Simulation summary

Task: estimate the r2SCAN meta-GGA result for InSb (F-43m) with Se on 3.12% of the Sb sites (4.5×10²⁰ cm⁻³) (periodic array of neutral dopants, at the undoped r2SCAN+rVV10 lattice, site symmetry -43m) (remark: not checked against measurements).
Answer: interatomic distance from Se averaged over its first nearest neighbors (1NN) 2.784 Å, Se displacement from the substitutional site 0.00 Å and average distance from the original host atom to its nearest neighbors before substitution 2.824 Å